First-principles data

Task: estimate the HISS result for O vacancy decorated with 2 H atoms near the amorphous HfO2/amorphous InGaZn4O7 interface (1.8 Å into the a-InGaZn4O7 from interface 1) (remark: one site in one model; a metastable level in HSE06; the glass itself may hold the carrier; the same calculation in HSE06 missed its lab check).
Answer: (+1/0) charge transition level above the a-InGaZn4O7 VBM 3.23 eV

Task: estimate the r²SCAN result for a near-interface O vacancy with both H and F added, for a-Al2O3 on a-InGaZn4O7 (0.2 Å into the a-Al2O3 from interface 1) (remark: one site in one model; a metastable level in HSE06; the same calculation in HSE06 missed its lab check).
Answer: (+1/0) charge transition level above the a-InGaZn4O7 VBM 0.18 eV